{"compound": "SrGe4O9", "space_group": "P321", "system": "temperature: 300, mass of: Sr, mass: 137.3", "method": "Boltzmann equation in the hybrid HSE06, with Sr's mass set to 137.3", "average phonon linewidth-to-frequency ratio at room temperature from the HSE06 Boltzmann transport equation with the mass of one element altered [%]": 2.17, "off-diagonal share of the phonon thermal conductivity at room temperature in an HSE06 BTE calculation with the mass of one atomic species changed [%]": 30.04, "relative contribution of four-phonon processes to the scattering of heat-carrying modes at room temperature, from the HSE06 Boltzmann transport equation with the atomic mass of one element modified [%]": 10.4, "50% heat accumulation mean free path Λ_50 at room temperature from the Boltzmann transport equation (HSE06, mass substitution on one element) [nm]": 3.4}
{"compound": "AlInMgSe4", "space_group": "I-4, tetragonal", "method": "r²SCAN+rVV10", "magnetic moment per atom [Bohr magnetons per atom]": 0.00}
{"compound": "Cr2MnSe4", "space_group": "C2/m, monoclinic", "method": "Boltzmann equation in r²SCAN", "remark": "without scattering by spins", "κ_ph anisotropy ratio (max/min, 300 K, r2SCAN-BTE)": 2.35, "300 K lattice thermal conductivity (LTC) in the lowest-κ direction from r2SCAN Boltzmann transport calculations [W/m·K]": 2.51, "average lattice thermal conductivity at room temperature (r2SCAN) [W/m·K]": 4.21}
{"compound": "V5Li3O10", "space_group": "P-1, triclinic", "method": "r²SCAN+U", "site magnetic moment (max.) [Bohr magnetons]": 1.48, "magnetic polarization J [T]": 0.00, "lowest energy among non-FM spin configurations, referenced to FM [meV per magnetic atom]": -17}
{"compound": "ZnCrO4 (zinc chromate)", "space_group": "Cmcm, orthorhombic", "method": "HSE06 with spin-orbit coupling", "calculated band gap E_g [eV]": 3.38}
{"compound": "HfTlTe2(0001) surface", "space_group": "P-3m1, trigonal", "method": "r²SCAN+rVV10", "surface energy per unit area [J/m²]": 0.38}
{"compound": "HgAg2SiSe2S2", "space_group": "C2, monoclinic", "method": "HSE06", "formation energy from the elements [eV atom⁻¹]": -0.40}
{"compound": "PtAsP", "space_group": "P213", "method": "ensemble Monte Carlo (on r²SCAN's valleys corrected by HSE06)", "remark": "still rising where the simulation ends", "electron v_d,max [10⁷ cm/s]": 0.97}
{"compound": "Ga4SrO7", "space_group": "C2/c, monoclinic", "method": "r²SCANh", "calculated minimum vertical gap between the valence and conduction bands [eV]": 4.14, "calculated band gap with SOC [eV]": 4.14, "ρ_calc [g/cc]": 4.68, "E_hull (compound itself excluded from the hull) [meV atom⁻¹]": 3}
{"compound": "V5C2", "space_group": "P-1", "system": "(01-1) surface", "method": "r²SCAN", "work function Φ [eV]": 3.52}
{"compound": "Ag2AsS2", "space_group": "Pc, monoclinic", "method": "AMSET (on r²SCAN's bands)", "photodiode electron mobility μ_n [cm²/Vs]": 27.9, "hole drift mobility in the photodiode [cm²/Vs]": 7.5}
{"compound": "AlGaMn(100) surface", "space_group": "Amm2, orthorhombic", "method": "r²SCAN", "surface energy per unit area [J/m²]": 1.40}